Calculated properties

1. wurtzite AlN, complex formed by a Zr dopant on an Al site and a missing N atom, charge -1, spin 1/2, about Cs symmetry, nucleus: N with 4 Al at 1.88 to 1.92 Å, 4.12 Å from the atom with the most spin, mean of 2 alike: r²SCAN on HSE06 geometries ¹⁴N nuclear quadrupole coupling constant -0.12 MHz, spin density integrated over the atom's Voronoi cell 0.011 electrons
2. alpha-GaN, Re dopant on a Ga site, charge +2, spin 1, about C3v symmetry, nucleus: N with 4 Ga at 1.93 to 1.96 Å, 3.77 Å from the atom with the most spin, mean of 6 alike: PBEsol on HSE06 geometries (remark: the sign means little, as η is near 1) ¹⁴N nuclear quadrupole coupling constant -0.17 MHz